Calculated properties

LaMgGa [P-62m, hexagonal] (temperature: 300) was studied in a constant relaxation time in r2SCAN with spin-orbit coupling, where its Seebeck coefficient without doping at 300 K equals -25 μV/K.